DFT results

formula & case & method & remark & result \\
\hline
amorphous Si₃₆N₂₂C₂₈H₅₄ (SiCN:H, [H] = 39 at.%) & reaction Si-N + CH3OH → Si-OCH3 + H-N of one molecule with one Si-N bond, attack at Si 4-fold coordinated by N, leaving N 3-fold coordinated by Si at 112° and 127° to the reacting bond, one 1.79 Å bond chosen for low product energy & r2SCAN+rVV10 & this method missed its lab check on reaction energies; the glass is a bond-switching model & ΔG_rxn (25 °C, each gas at 1 bar) -1.31 eV; ΔG_rxn (400 °C, each gas at 1 bar) -0.65 eV; ΔG_rxn (900 °C, each gas at 1 bar) 0.19 eV \\
low-density a-SiO₂ & reaction Si-O + H2O → Si-OH + H-O of one molecule with one Si-O bond, one representative site, d(Si–O) = 1.63 Å, ∠Si–O–Si = 127°, attacked Si bound to 4 O, leaving O to 2 Si & r2SCAN+rVV10 & this method missed its lab check on reaction energies; the glass is a bond-switching model; other bonds change too & ΔG_rxn (25 °C, each gas at 1 bar) 0.92 eV; ΔG_rxn (400 °C, each gas at 1 bar) 1.55 eV; ΔG_rxn (900 °C, each gas at 1 bar) 2.35 eV \\
hydrogenated amorphous silicon nitride (SiN:H) with 20% H (modelled as Si44N62H26) & reaction Si-H + HBr → Si-Br + H2 of one molecule with one Si-H bond, at one 1.48 Å bond picked as typical, with the attacked Si bonded to 2 H and 2 N, and the leaving H to 1 Si & r2SCAN+rVV10 & this method missed its lab check on reaction energies; the glass is a bond-switching model & G(products) − G(reactants) at 25 °C with the by-product in the gas phase and each gas at 1 bar -0.11 eV; G(products) − G(reactants) at 400 °C with the by-product in the gas phase and each gas at 1 bar 0.00 eV; G(products) − G(reactants) at 900 °C with the by-product in the gas phase and each gas at 1 bar 0.12 eV \\
organosilicate glass (SiCOH) with two methyl groups to three Si (modelled as Si27C18O45H54) & reaction Si-O + HBr → Si-Br + H-O of one molecule with one Si-O bond, at one 1.62 Å bond picked as typical, with the attacked Si bonded to 3 O and 1 C, and the leaving O to 2 Si at an angle of 150° to the bond & r2SCAN+rVV10 & this method missed its lab check on reaction energies; the glass is a bond-switching model & ΔG_rxn (25 °C, each gas at 1 bar) 1.18 eV; ΔG_rxn (400 °C, each gas at 1 bar) 1.74 eV; ΔG_rxn (900 °C, each gas at 1 bar) 2.45 eV \\
amorphous phase of Hf₂Si₂O₅N₂ & reaction Hf-O + HF → Hf-F + H-O of one molecule with one Hf-O bond, one site chosen for a low TS energy: bond length 2.04 Å, Hf under attack bound to 2 N and 3 O, departing O bound to 3 Hf at 100° and 143° from the bond & r2SCAN+rVV10 & this method missed its lab check on reaction energies; a learned potential made the glass; the search is unsure in glasses with a metal; the attacked bond doesn't fully break & ΔG_rxn (25 °C, each gas at 1 bar) -0.64 eV; ΔG_rxn (400 °C, each gas at 1 bar) -0.11 eV; ΔG_rxn (900 °C, each gas at 1 bar) 0.55 eV \\
amorphous SiOCN with 11% H (modelled as Si40O40N18C10H14) & reaction Si-C + HF → Si-F + H-C of one molecule with one Si-C bond, at one 1.88 Å bond picked as typical, with the attacked Si bonded to 2 O, 1 N and 1 C, and the leaving C to 2 H and 2 Si at angles of 106°, 106° and 129° to the bond & r2SCAN+rVV10 & this method missed its lab check on reaction energies; the glass is a bond-switching model & ΔG_rxn (25 °C, each gas at 1 bar) 0.11 eV; ΔG_rxn (400 °C, each gas at 1 bar) 0.70 eV; ΔG_rxn (900 °C, each gas at 1 bar) 1.47 eV \\